monoclinic GaZr₂Te₄ [C2/m, #12]; r2SCAN+rVV10; shear modulus: 20.1 GPa; E: 48.8 GPa; Poisson's ratio ν: 0.22; crystallographic density D_x: 5.91 g/cc; B: 26.7 GPa; universal anisotropy index (5G_V/G_R + K_V/K_R − 6): 0.62
BiZrNbO6 [P-31c]; r2SCAN; shear modulus: 66.9 GPa; E: 174 GPa; Poisson's ratio ν: 0.30; crystallographic density D_x: 6.54 g/cc; B: 134 GPa; universal anisotropy index (5G_V/G_R + K_V/K_R − 6): 0.67